First-principles data

| Compound | Case | Method | Remark | O K-edge onset energy relative to that of the same atom in the defect-free cell [eV] | Shift of the intensity-weighted mean energy of the O K-edge absorption vs. the same atom with the defect absent [eV] |
|---|---|---|---|---|---|
| amorphous InGaZnO4 | O atom (neighbours Ga at 1.95 Å (which has 4 O), Zn at 2.11 Å (4 O), Zn at 2.17 Å (5 O), In at 2.20 Å (5 O); 2.24 Å from the defect) at an O vacancy (charge +2; the missing O was bonded to 1 In, 1 Ga and 2 Zn; nearest metals Zn at 1.9 Å, Ga at 2.4 Å, Zn at 2.5 Å, In at 2.6 Å and Ga at 3.4 Å) | LAK with a full core hole on r²SCAN geometries | such values missed their lab check; a learned potential made the glass; includes a lasting rearrangement of the glass | 0.30 | -0.33 |
| amorphous phase of In-Ga-Zn-O with 10:1:1 cation stoichiometry | O atom (neighbours In at 2.06 Å (which has 4 O), In at 2.20 Å (6 O), In at 2.20 Å (6 O), In at 2.42 Å (5 O); 2.83 Å from the defect) at an O vacancy (charge 0; the missing O was bonded to 2 In and 1 Ga; nearest metals Ga at 1.8 Å, In at 2.1 Å, In at 2.6 Å, In at 3.1 Å and In at 3.2 Å) | LAK with a full core hole on r²SCAN geometries | such values missed their lab check; a learned potential made the glass; it may ionize in a larger cell | -0.60 | 0.08 |